* LiLa₂ScS₅ (lithium lanthanum scandium sulfide) [Cmc2₁]: r²SCAN shifted to the HSE06 gap refractive index at 589 nm (along a) 2.88, refractive index at 589 nm (along b) 2.93, refractive index at 589 nm (along c) 2.77
* FeSnSbO₆ [P3̄1c]: r²SCAN+U shifted to the HSE06 gap refractive index at 589 nm (across c) 2.16, refractive index at 589 nm (along c) 2.12
* SbSCl₉ (trichlorosulfonium hexachloroantimonate) [C2/m]: r²SCAN+rVV10 shifted to the HSE06 gap refractive index at 589 nm (perpendicular to the bc plane) 1.86, refractive index at 589 nm (along b) 2.01, refractive index at 589 nm (along c) 2.01
* Sr₅GeSb₂ [Pnma]: r²SCAN+rVV10 shifted to the HSE06 gap refractive index at 589 nm (along a) 3.93, refractive index at 589 nm (along b) 3.60, refractive index at 589 nm (along c) 4.14
* PbScPuO₆ (lead scandium plutonium oxide) [P3̄1c]: r²SCAN shifted to the HSE06 gap refractive index at 589 nm (across c) 2.64, refractive index at 589 nm (along c) 2.61
* MgFeV(P₂O₇)₂ [P1]: r²SCAN+U shifted to the HSE06 gap refractive index at 589 nm (at 53° from b) 1.68, refractive index at 589 nm (at 44° from c) 1.73, refractive index at 589 nm (at 43° from b) 1.76
* RbYbCoO₃ (rubidium ytterbium cobalt oxide) [Cmcm]: r²SCAN+U shifted to the HSE06 gap refractive index at 589 nm (along a) 1.86, refractive index at 589 nm (along b) 1.72, refractive index at 589 nm (along c) 1.83
* MgSb₂Se₄ [C2/m]: r²SCAN+rVV10 shifted to the HSE06 gap refractive index at 589 nm (at 46° from a) 3.23, refractive index at 589 nm (at 33° from c) 3.81, refractive index at 589 nm (along b) 3.97